reaction SiC(CH3)(CHC(CH3)(O))(O)* → acac* + Si* on Rh(100), acac: acetylacetonate by harmonic transition-state theory on optB88-vdW//rev-vdW-DF2 (remark: the same calculation in rev-vdW-DF2 missed its lab check on barriers) -> log10 of the rate constant of the forward reaction in s⁻¹ at 200 °C 12.5, log10 of the rate constant of the forward reaction in s⁻¹ at 300 °C 12.6, log10 of the rate constant of the forward reaction in s⁻¹ at 400 °C 12.6, common logarithm of the rate constant of the back reaction in s⁻¹ per site, at 300 °C and unit coverages -0.1
SiHF* → SiH* + F* on Ir(100) by harmonic transition-state theory on r2SCAN+rVV10//rev-vdW-DF2 (remark: the same calculation in rev-vdW-DF2 missed its lab check on barriers) -> log10 of the rate constant of the forward reaction in s⁻¹ at 200 °C -1.8, log10 of the rate constant of the forward reaction in s⁻¹ at 300 °C 0.7, log10 of the rate constant of the forward reaction in s⁻¹ at 400 °C 2.4, common logarithm of the rate constant of the back reaction in s⁻¹ per site, at 300 °C and unit coverages 1.0
reaction MoH2Cp2* → MoH2(Cp)* + (Cp)* on Mo(321) by harmonic transition-state theory on optB88-vdW//rev-vdW-DF2 (remark: the same calculation in rev-vdW-DF2 missed its lab check on barriers; an adsorbate's ring lies on the surface, and has nearly left its metal; the saddle has no imaginary mode on a rigid slab; it probably has a faster way to split) -> log10 of the rate constant of the forward reaction in s⁻¹ at 200 °C 12.8, log10 of the rate constant of the forward reaction in s⁻¹ at 300 °C 12.8, log10 of the rate constant of the forward reaction in s⁻¹ at 400 °C 12.7
surface reaction HCOOH_ads → HCOO_ads + H_ads on Ru(0001) with 4.9 × 10¹⁴ cm⁻² of preadsorbed C<sub>2</sub>H<sub>5</sub>, slab cell with a surface area of 1.02 nm² by harmonic transition-state theory on rev-vdW-DF2 (remark: this method missed its lab check on clean surfaces' barriers; the layer has a lower arrangement that the search missed; the search may have missed a lower arrangement of the layer) -> log10 of the rate constant of the forward reaction in s⁻¹ at 200 °C 11.2, log10 of the rate constant of the forward reaction in s⁻¹ at 300 °C 11.5, log10 of the rate constant of the forward reaction in s⁻¹ at 400 °C 11.8, common logarithm of the rate constant of the back reaction in s⁻¹ per site, at 300 °C and unit coverages 0.4